Simulation summary

## Si–N bond scission by NH4⁺/HF2⁻ in water for the SiF3-N(SiH3)2 cluster model of silicon nitride, 3 further explicit waters, etchant at 1 mol/L, its parts already together, associative path
r2SCAN-D4/SMD//B3LYP-D4 results
remark: this method missed its lab check
ΔG_TS4 relative to the sum of the isolated reactants (Si-N scission, T = 25 °C): -51.1 kJ mol⁻¹
ΔG of the product complex vs. separated reactants (25 °C): -74.0 kJ mol⁻¹

## HF2⁻ attack on a NbO(OH)2-ONbO(OH)2 cluster representing Nb2O5 with Nb–O bond rupture in aqueous medium, 3 further explicit waters, etchant at 1 mol/L, a path on which the metal first binds the new group
ωB97M-V/C-PCM//B3LYP-D4 results
remark: this method missed its lab check; includes the metal's uptake of water; the metal may hold too few waters; forms with a further bridge, which can be much lower, were left out
ΔG_TS4 relative to the sum of the isolated reactants (Nb-O scission, T = 25 °C): -62.9 kJ mol⁻¹
ΔG of the product complex vs. separated reactants (25 °C): -73.5 kJ mol⁻¹

## Si–N bond scission by NH4⁺/HF2⁻ in water for the SiF3-NHSiH3 cluster model of silicon nitride, 3 further explicit waters, etchant at 1 mol/L, its parts already together, associative path
r2SCAN-D4/SMD//B3LYP-D4 results
remark: this method missed its lab check; no saddle was found, so a constrained structure stands in for it
ΔG_TS4 relative to the sum of the isolated reactants (Si-N scission, T = 25 °C): -51.5 kJ mol⁻¹

## reaction of aqueous OH⁻ with the arsenic-doped oxide model cluster SiF3-OAs(OH)2 that breaks the Si–O bond, 3 further explicit waters, etchant at 1 mol/L, associative path
ωB97M-V/SMD//B3LYP-D4 results
remark: this method missed its lab check; in ωB97M-V/SMD it lies below a neighboring minimum, so is no barrier from that side
G_rel of the 4th TS (H transfer, 25 °C, zero at separated reactants): -17.7 kJ mol⁻¹
Gibbs energy of the fifth transition state relative to the separated reactants (Si-O breaks and H transfer, 25 °C): -20.8 kJ/mol

## aqueous Si-O bond rupture in the Si(NHSiH3)2(OH)-OSiH3 cluster model of Si oxynitride with HF and H3O⁺ as co-reactants, 3 further explicit waters, etchant at 1 mol/L, its parts already together, associative path
ωB97M-V/C-PCM//B3LYP-D4 results
remark: this method missed its lab check; in ωB97M-V/SMD it lies below a neighboring minimum, so is no barrier from that side
Gibbs free energy of the fourth transition state (2 H transfers) relative to the separated reactants at 25 °C: -13.0 kJ mol⁻¹

## aqueous cleavage of the Si-O bond of SiF2-O in the ring SiF2O(SiH2O)3 (a cluster model of SiO2) by acid hydrolysis with H3O⁺, 3 further explicit waters, etchant at 1 mol/L, associative path
LC-ωPBE-D3(BJ)/SMD//B3LYP-D4 results
remark: this method missed its lab check; in ωB97M-V/SMD it lies below a neighboring minimum, so is no barrier from that side; probably too high, as the hydronium must stay beside the bond
ΔG_TS4 relative to the sum of the isolated reactants (Si-O scission, T = 25 °C): 77.3 kJ mol⁻¹

## Si–O bond scission in aqueous SiF3-OSiH3, a molecular model of SiO2, by H2O with the aid of HF, 3 further explicit waters, etchant at 1 mol/L, associative path
LC-ωPBE-D3(BJ)/SMD//B3LYP-D4 results
remark: this method missed its lab check
ΔG_TS4 relative to the sum of the isolated reactants (Si-O scission, T = 25 °C): 47.6 kJ mol⁻¹
ΔG of the product complex vs. separated reactants (25 °C): 25.2 kJ mol⁻¹

## Si–N bond-breaking reaction between HF2⁻ and a cluster mimicking silicon nitride (Si(NH2)3-NHSiH3) under aqueous conditions, 3 further explicit waters, etchant at 1 mol/L, associative path
DLPNO-CCSD(T)/CBS//B3LYP-D4 plus ωB97M-V/SMD solvation results
remark: this method missed its lab check
ΔG_TS4 relative to the sum of the isolated reactants (Si-N scission, T = 25 °C): 17.8 kJ mol⁻¹
ΔG of the product complex vs. separated reactants (25 °C): -30.0 kJ mol⁻¹